Computed values

Ge2SiSe4 (space group P21/c) / r2SCAN+rVV10 / ΔHf -0.32 eV per atom
La4Pd3Zn (space group Pmm2) / r2SCAN meta-GGA / perceptual lightness L* 76 / CIELAB a* 3 / colour coordinate b* 7 / C* value in CIELAB color space 8
LaAgGa (space group Pmma) / r2SCAN meta-GGA / average imaginary part of the interband relative permittivity (800–2500 nm) 27
In3Ga2Bi4 (space group C2/m) / r2SCAN+rVV10 / cell volume per atom 28.0 Å3/atom
CeS2Cl5 (space group P1) / r2SCAN+rVV10 / cell volume per atom 28.0 Å3/atom
Cs2BaThS4 (space group P2/m) / r2SCAN+rVV10 / electron effective mass me* along the b direction 0.45 mₑ / electron effective mass along [101] 0.54 mₑ / electron effective mass at 4° from [10−1] 1.7 mₑ
Ti2IrPd (space group P4/mmm) / r2SCAN meta-GGA / abs(m_spin) on Ti (SOC) 0.38 μB
EuAlF5 (space group Immm) / r2SCAN shifted to the HSE06 gap / RI at 589 nm (along a) 1.47 / n (E ∥ b, λ = 589 nm) 1.43 / refractive index along the c axis at 589 nm 1.43
SrIr4In6 (space group I-42m) / r2SCAN meta-GGA / perceptual lightness L* 71 / CIELAB a* 0.00 / colour coordinate b* 4 / C* value in CIELAB color space 4
pirquitasite (Ag2ZnSnS4) (space group I-4) / r2SCAN meta-GGA / average Bader charge of Ag 0.44 e / average Bader charge of Zn 0.97 e / average Bader charge of Sn 1.59 e / average Bader charge of S -0.86 e
Rb2CdI2Cl2 (space group Ama2) / HSE06 hybrid DFT / theoretical smallest direct band-gap energy Eg,dir 4.52 eV / theoretical band gap with SOC 4.24 eV / theoretical direct band gap with SOC 4.24 eV
Tl3Sc(AsO4)2 (space group P-3m1) / r2SCAN meta-GGA / energy above the hull (EAH) 28 meV atom⁻¹ / atomization energy per atom 4.48 eV per atom / mass per unit volume 6.84 g/cm3 / DFT+SOC formation energy -1.669 eV per atom